First-principles data

ferroelectric TaLiO3, (11-20) slab, 7.7 Å thick / r2SCAN+D3(BJ) / surface energy: 1.77 J/m²
Pb3Se2Te [P21/m], (010) slab, 8.8 Å thick / SevenNet-0 (machine-learned potential) / surface energy: 0.21 J/m²
AlBN2 [Cm], (010) slab, 4.0 Å thick / GGA-PBE / surface energy: 2.51 J/m²
SmTe [P63/mmc], (10-10) slab, 3.8 Å thick / MACE-MPA-0 (machine-learned potential) / surface energy: 0.55 J/m²
MgCdZnO3 [P3m1], (11-20) surface, 4.6 Å film / MACE-MPA-0 (machine-learned potential) / surface energy: 1.24 J/m²
HfSiO4 [F-43m], (110) slab, 11.7 Å thick / GGA-PBE / surface energy: 1.52 J/m²
ordered MgS0.5Se0.5 [P3m1], (11-20) slab, 8.3 Å thick / SevenNet-l3i5 (machine-learned potential) / surface energy: 0.49 J/m²
GeSi2N4 [P21/m], (010) slab, 5.9 Å thick / CHGNet 0.3.0 (machine-learned potential) / surface energy: 1.85 J/m²
HgGaAlO4 [R3m], (11-20) surface, 7.8 Å film / LDA (remark: doubtful: it includes the strain energy of another functional's geometry) / surface energy: 1.03 J/m²
Ru2ZnSi [P4/mmm], (110) surface, 8.2 Å film / PET-OMat-S (machine-learned potential) / surface energy: 1.80 J/m²
LiBC5 [Amm2], (010) slab, 11.5 Å thick / PBEsol+D3(BJ) (remark: doubtful: it includes the strain energy of another functional's geometry) / surface energy: 3.84 J/m²
alpha-Zr [P63/mmc], (0001) slab, 10.3 Å thick / r²SCAN (remark: doubtful: it includes the strain energy of another functional's geometry) / surface energy: 1.78 J/m² [measured: Zr (α (hcp), P63/mmc): mean surface energy 1.9 J/m²]
Zn3Mg4O7 [C2/m], (001) slab, 13.4 Å thick / MACE-MPA-0 (machine-learned potential) / surface energy: 1.10 J/m²
HfTiN [Cmmm], (100) surface, 10.4 Å film / GGA-PBE / surface energy: 2.22 J/m²
AlGa2P3 [P3m1], (11-20) slab, 3.8 Å thick / PET-OMat-S (machine-learned potential) / surface energy: 0.63 J/m²
ε-FeSi [P213], (001) slab, 8.8 Å thick / CHGNet 0.3.0 (machine-learned potential) / surface energy: 0.91 J/m²